Calculated properties

CsReO4 in I41/a by HSE06 => calculated E$_{g}$^dir 5.96 eV
EuO$_{5}$SiZr in C2/c by HSE06 => calculated E$_{g}$^dir 2.21 eV
CrN$_{3}$Sr$_{2}$ in P$\bar{1}$ by HSE06 => calculated E$_{g}$^dir 2.01 eV
rhombohedral AlLaO$_{3}$ in R$\bar{3}$c by HSE06 => calculated E$_{g}$^dir 5.38 eV; vs experiment: band gap 5.6 eV (perovskite)
Pt$_{4}$Sb$_{4}$Ti$_{3}$ in Amm2 by HSE06 => calculated E$_{g}$^dir 1.24 eV
BeF$_{4}$Sr in I4$_{1}$/a by r²SCAN0 => calculated E$_{g}$^dir 11.46 eV, calculated density 3.96 g/cm³, energy relative to the most stable decomposition products 18 meV atom⁻¹
BeAl2O4 in P63mc by PBE0 => calculated E$_{g}$^dir 9.37 eV, calculated density 3.73 g/cm³, energy relative to the most stable decomposition products 32 meV atom⁻¹; vs experiment: BeAl2O4 (chrysoberyl, Pnma): band gap 9.0 eV (single crystal); BeAl2O4 (orthorhombic, Pnma): density 3.76 g/cm³ (theoretical density)
Cu$_{2}$H$_{2}$O$_{4}$Pb in Cc by r²SCAN => calculated E$_{g}$^dir 0.87 eV
Cs$_{4}$S$_{5}$Sn$_{2}$ in Cm by HSE06 => calculated E$_{g}$^dir 3.23 eV
BMg$_{3}$N$_{3}$ in P4/mmm by r²SCANh => calculated E$_{g}$^dir 1.53 eV, calculated density 2.81 g/cm³, energy relative to the most stable decomposition products 69 meV atom⁻¹; vs experiment: BMg3N3 (hexagonal, Mg3BN3(I), low-pressure phase, P63/mmc): density 2.4 g/cm³ (calculated from lattice parameters)
ClFO$_{2}$ in Cc by r²SCAN+rVV10 => calculated E$_{g}$^dir 3.88 eV
BaOTeZn in P6$_{3}$mc by HSE06 => calculated E$_{g}$^dir 2.93 eV, calculated density 5.52 g/cm³
La$_{2}$O$_{12}$Rb$_{3}$Ta$_{3}$ in R$\bar{3}$m by HSE06 => calculated E$_{g}$^dir 4.22 eV
MgRbSb in P$\bar{6}$m2 by HSEsol => calculated E$_{g}$^dir 1.38 eV, calculated density 3.46 g/cm³, energy relative to the most stable decomposition products 148 meV atom⁻¹
Cl$_{2}$MgS$_{2}$Ti in P$\bar{3}$m1 by HSE06 => calculated E$_{g}$^dir 1.32 eV
Ge$_{5}$I$_{10}$Sb$_{4}$ in P$\bar{3}$m1 by HSE06 => calculated E$_{g}$^dir 0.38 eV
Bi$_{4}$Cl$_{5}$O$_{8}$Y$_{3}$ in P4mm by HSE06 => calculated E$_{g}$^dir 2.60 eV
LiSmSe2 in I41/amd by HSE06 (remark: 4f levels left out) => calculated E$_{g}$^dir 2.28 eV
Li4BiSe2I3 in P3m1 by HSE06 => calculated E$_{g}$^dir 1.80 eV
cubic Ca3AsBr3 in Pm-3m by HSE06 => calculated E$_{g}$^dir 2.53 eV
P-AuBr by HSE06 => calculated E$_{g}$^dir 2.50 eV
NiPS in C2/c by HSE06 => calculated E$_{g}$^dir 2.35 eV
AsBrS in P2$_{1}$/c by HSE06 => calculated E$_{g}$^dir 2.99 eV
Ni7O8 in P21/m by r²SCAN+U => calculated E$_{g}$^dir 0.77 eV
BaBr$_{4}$F$_{4}$Pb$_{3}$ in P4mm by HSE06 => calculated E$_{g}$^dir 3.95 eV
Ag$_{2}$AuCl$_{4}$ in P$\bar{1}$ by r²SCAN+rVV10 => calculated E$_{g}$^dir 0.43 eV
NaZn4As3 in R-3m by HSE06 => calculated E$_{g}$^dir 0.79 eV
Cl$_{2}$ILa in Cmcm by HSE06 => calculated E$_{g}$^dir 3.78 eV
HgTe$_{2}$Tl$_{2}$ in I$\bar{4}$2d by HSE06 => calculated E$_{g}$^dir 1.15 eV
NaBiHf2O6 in R3 by HSE06 => calculated E$_{g}$^dir 4.72 eV, calculated density 8.22 g/cm³, energy relative to the most stable decomposition products 39 meV atom⁻¹
CaNaSb in Pnma by HSE06 => calculated E$_{g}$^dir 1.84 eV
Cd2TcO4 in Pbam by r²SCAN => calculated E$_{g}$^dir 0.99 eV